ZrN [Fm-3m], Os on Zr's site | optB86b-vdW on r2SCAN geometries (remark: not checked against measurements) | Os impurity formation energy, referenced to bulk Os and bulk Zr: 6.03 eV
α-alumina [R-3c], nearest-neighbor Si_Al–H_i pair, N↑ − N↓ equivalent to 1 μB at q = -1 and 0 μB at q = -2, higher-lying local minimum at q = -1 | HISS (remark: it has rearranged away from the named sites; such barriers missed their lab check, and real ones can be far lower) | height of the crossing point above the initial-state minimum in the configuration coordinate diagram, electron capture at q = -1: 0.00 eV | Marcus activation energy for electron capture by the defect in charge state -1: 0.00 eV
tetragonal strontium titanate, Zn_Ti defect, charge -1, spin 1/2, about C1 symmetry, nucleus: O with 2 Ti at 1.89 to 2.08 Å and 3 Sr at 2.70 to 2.79 Å, 5.1 Å from the atom with the most spin | HSE06 hybrid DFT (remark: this charge is never the stable one; some of the distortion may be the host's own) | ¹⁷O A_iso: -5.79 MHz | A_dip(¹⁷O) (A∥ = A_iso + 2A_dip): -6.19 MHz | atomic spin population (Voronoi partitioning): 0.036 electrons | l = 0 projected spin population in the atom's PAW sphere: 0.001 electrons | site-projected net spin of p character (PAW sphere): 0.033 electrons
rhombohedral bismuth telluride [R-3m], Ar_i defect, chemical potentials referenced to the elemental phases | rev-vdW-DF2 with HSE06 band edges (remark: a lower state may be missing; not converged with the cell's size; not checked against measurements) | E_form (EF at midgap): 1.99 eV | equilibrium charge state for a mid-gap Fermi level: 0.00 e
amorphous In-Ga-O with In:Ga = 3:1, O atom (neighbours Ga at 1.97 Å (which has 5 O), In at 2.24 Å (4 O), In at 2.24 Å (6 O), In at 2.28 Å (5 O); 2.61 Å from the defect) at an O vacancy (charge 0; the missing O was bonded to 3 In and 1 Ga; nearest metals In at 1.7 Å, In at 2.0 Å, Ga at 2.4 Å, In at 2.7 Å and In at 3.6 Å), broadened by 1 eV, energy scale aligned to the experimental peak of ZnO | r2SCAN with a full core hole (remark: not checked against measurements; a learned potential made the glass) | O K-edge XANES peak height (absolute cross section, peak 1 of 2): 1.28 Mb | absolute height of the 2nd of 2 peaks in the oxygen K-edge absorption spectrum: 0.56 Mb
silicon, nearest-neighbor C_Si–Co_i pair, lowest-energy structure taken separately for each charge | DD-r2SCAN (remark: the pair may not be bound) | (+1/0) charge transition level above the VBM: 0.35 eV | pressure coefficient of the energy separation from the VBM up to the (+1/0) level: -26 meV/GPa | linear pressure coefficient of E_CBM − ε(+1/0): 9 meV/GPa
single interstitial Ni atom in a-Hf2Si2O5N2, averaged over the lowest-energy site in each cell | DD-PBE0 on r2SCAN geometries (remark: not checked against measurements; a learned potential made the glass; charge or spin leaves the guest in some cells) | (+3/+2) charge transition level above the VBM: 0.56 eV
single interstitial Al atom in a-GeS2, charge state 0, averaged over cells | r2SCAN+rVV10 on r2SCAN geometries (remark: not checked against measurements; a learned potential made the glass; charge or spin leaves the guest in some cells; the guest binds to a flaw of the glass in some cells; a lower path may be missing) | migration barrier over 10 Å from the lowest-energy site: 2.98 eV
gaseous MnBr(CO)3, name: bromotricarbonylmanganese | CCSD(T)//ωB97X-D3(BJ) (remark: not checked against measurements; spin-contaminated) | EA_v: 1.79 eV | adiabatic EA: 2.14 eV | vertical photodetachment energy of the anion: 2.38 eV
hydroxylated m-HfO2(-111) surface with terminal OH, bridging OH and H2O coverages of 2.3, 2.3 and 2.3 nm⁻², N atom (in C12H33HfN4; bonded to 2 C and Hf, and to Hf of the surface) of reacted Hf(NEtMe)4 (turned into C12H33HfN4 (with H from the slab, on Hf and O)), at a coverage of 0.76/nm² | HSE06 ΔSCF on r2SCAN+rVV10 geometries (remark: not checked against measurements; other products may be lower) | N 1s core-level shift relative to N bonded to 2 C and one Hf in gas-phase Hf(NEtMe)4: -0.12 eV
CH3NH2 adsorbed on Al-terminated Ni2Al3(10-11) | detailed balance with unit sticking on rev-vdW-DF2 (remark: this method missed its lab check on binding energies) | log10 of the thermal desorption rate constant k_des in s⁻¹ at 200 °C: 3.5 | log10 of the thermal desorption rate constant k_des in s⁻¹ at 300 °C: 5.7 | log10 of the thermal desorption rate constant k_des in s⁻¹ at 400 °C: 7.2
near-interface Si dangling bond (two O and one Ge back-bonds) at SiO2/Ge(001), 1.1 Å into the amorphous SiO2 from interface 2, total charge 0, reaction: Si• + HCl → Si-Cl + H | HSE06 hybrid DFT (remark: one path at one site in one model; not checked against measurements) | forward barrier height: 0.27 eV
wurtzite AlN [P63mc], Ca on Al's site next to interstitial H, charge 0 | r2SCAN meta-GGA | q_Bader(Al) averaged over 3 atoms 3.8 Å from the defect center: 2.40 e
reaction SiCl4* → SiCl3* + Cl* on Si-terminated IrSi(011) (axes b < a < c) precovered with 7.6 Si per nm², 1.57 nm² surface supercell | harmonic transition-state theory on optB88-vdW//rev-vdW-DF2 (remark: the same calculation in rev-vdW-DF2 missed its lab check on clean surfaces' barriers; the saddle is mainly another motion than the bond's breaking; may be too fast, as any rise to the separated fragments isn't counted) | log10 of the forward rate coefficient in s⁻¹ at 200 °C: 7.4 | log10 of the forward rate coefficient in s⁻¹ at 300 °C: 8.2 | log10 of the forward rate coefficient in s⁻¹ at 400 °C: 8.8 | log10 of the reaction probability per gas-surface collision at 300 °C: -3.2
aqueous acid–base equilibrium [Sn(SO4)(H2O)3] ⇌ H⁺ + [Sn(SO4)(OH)(H2O)2]⁻, ligand, in any protonation state: sulfate | DLPNO-CCSD(T)/CBS//B3LYP-D4 plus ωB97M-V/SMD solvation with no outer waters and a literature proton hydration energy (remark: the same calculation in ωB97M-V/SMD missed its lab check; the method's mean absolute error on like measurements is 4.4 log units) | acidity constant pK_a at 25 °C: 4.6
the gas-phase dissociation PH(NEtMe)2⁺ → PH(NEtMe) + NEtMe⁺ (rearranged) | ωB97M-V//ωB97X-D3(BJ) (remark: not checked against measurements) | dissociation energy (T = 0 K): 0.81 eV
non-crystalline Ga2O3, O atom (of a hydroxyl; neighbours Ga at 1.88 Å (which has 4 O), Ga at 1.94 Å (5 O); H at 0.976 Å; 0.98 Å from the defect) at interstitial H (charge +1; as a hydroxyl; nearest metals Ga at 2.5 Å, Ga at 2.5 Å, Ga at 2.8 Å, Ga at 2.9 Å and Ga at 3.2 Å), broadened by 1 eV, energy scale aligned to the experimental peak of ZnO | r2SCAN with half a core hole (remark: such values missed their lab check; a learned potential made the glass; includes a lasting rearrangement of the glass) | O K-edge onset energy (σ = 0.25 Mb): 534.55 eV | center of gravity of the O K-edge absorption from 528 to 548 eV: 540.48 eV | position of the 1st of 3 absorption peaks at the O K edge: 536.3 eV | O K-edge XAS peak position (peak 2 of 3): 539.1 eV | O K-edge absorption peak energy (3rd of 3 peaks): 543.4 eV
amorphous 1:2:1 indium-gallium-zinc oxide, O atom (bonded to 3 In and 1 Zn at 1.96 to 2.39 Å), undefected host, quenched structure no. 8 | HSE06 on r2SCAN geometries (remark: such values missed their lab check; a learned potential made the glass; the sign means little, as η is near 1) | ¹⁷O quadrupole coupling C_Q (eQV_zz/h): -2.35 MHz
2H-molybdenum disulfide [P6_3/mmc], H_i defect, total magnetic moment 1 μB for q = 0 and 0 μB for q = -1 | HISS (remark: one charge would lose its carrier to a band; such values missed their lab check) | vertical photoionisation energy for electron release from charge state -1: 0.10 eV | vertical emission energy for radiative capture of a hole by the defect in charge state -1: 1.23 eV
Ga3AlP4 [P-43m], Ta on Ga's site, an ordered alloy | r2SCAN with HSE06 band edges | max. stable charge state q: 2 e
Ge(110), with one H on each top Ge atom, etch step Br2(g) → Br (on a further H) + Br (on the site's own Ge and its neighbour Ge), with the surface's Ge-Ge (the named bond) and Ge-Ge and Ge-H parted, which frees HBr (the first reaction of Br2 near the Ge-Ge back bond of (*Ge)(*GeH)GeBr2; once the site has reacted with 1 HBr), 1.36 nm² cell | RPBE//r2SCAN+rVV10 (remark: r2SCAN+rVV10 missed its lab check on barriers; a lower path may exist; another bond may react more easily) | reaction barrier with respect to the adsorbed reactant: 0.50 eV | transition state energy with respect to the separated reactants: 0.50 eV | activation energy of the reverse reaction: 1.37 eV
hexagonal cadmium sulfide [P6_3mc], hexagonal wurtzite, shear plane (0001), shear direction [1-100], cell otherwise free to deform | RPBE | true (Cauchy) shear stress when sheared by 21%: 2.69 GPa | true (Cauchy) shear stress when sheared by 24.5%: 2.96 GPa | true (Cauchy) shear stress when sheared by 28%: 3.14 GPa | true (Cauchy) shear stress when sheared by 31.5%: 3.23 GPa | true (Cauchy) shear stress when sheared by 35%: 3.12 GPa
the reaction Ni(CH2CHCH2)* + H* → Ni* + CH3CHCH2* on Al-terminated NiAl(100) | r2SCAN+rVV10//rev-vdW-DF2 (remark: the same calculation in rev-vdW-DF2 missed its lab check; a lower minimum lies just before the saddle) | activation energy relative to the separately adsorbed reactants: 1.57 eV
amorphous In-Zn oxide (In:Zn = 5:1), O atom (bonded to 2 In and 1 Zn; to 3 In and 1 Zn without the defect; 3.14 Å from the defect) at interstitial H (charge -1; as a hydroxyl; nearest metals In at 2.4 Å, Zn at 2.5 Å, In at 2.7 Å, In at 2.9 Å and In at 2.9 Å) | r2SCAN meta-GGA (remark: such values missed their lab check; a learned potential made the glass; it may ionize in a larger cell; metals trap two of the electrons, and in HSE06 such forms are almost never as stable as charge +1) | ¹⁷O quadrupole coupling C_Q (eQV_zz/h): 3.51 MHz | ηQ: 0.50